DFT results

Al₃PAs₂ [#119] by DFT-PBEsol -> formation enthalpy -0.47 eV per atom
zinc-blende gallium antimonide [#216] by WC -> formation enthalpy -0.12 eV per atom [observed: formation enthalpy = -43.9 kJ/mol (zincblende, 300 K)]
NaMgBO3 [C2/c] by PBEsol+D3(BJ) (remark: doubtful: it includes the strain energy of another functional's geometry) -> formation enthalpy -2.51 eV per atom
CaIrO3-type Ga2O3 [Cmcm] by SevenNet-0+D3(BJ) (machine-learned potential) -> formation enthalpy -1.73 eV per atom [observed: Ga2O3 (β, monoclinic, C2/m): formation enthalpy = -1089.1 kJ/mol]